Calculated properties

r²SCAN predicts that C2HfSiZr3 (Cmcm) has a volumetric mass density of 7.476 g/cc, an average distance from each atom to its closest neighbor of 2.357 angstrom, a lattice parameter along the a axis of 3.422 angstrom, a lattice parameter b of 11.26 angstrom, a lattice parameter c of 11.63 angstrom and a mean Zr–neighbor distance (2 nearest neighbors) of 2.337 angstrom.
r²SCAN predicts that O_C (next to 3 Hf and 3 W) in C5Hf2Nb2W (R3m) (substitution level 1/20) has a lattice parameter along the a axis of 3.203 angstrom, a lattice parameter c of 39.02 angstrom, a doped-site bond distance d_avg, averaged over the 6 nearest neighbours of 2.379 angstrom and a per-atom volume change ΔV/V0 of 0.455 %.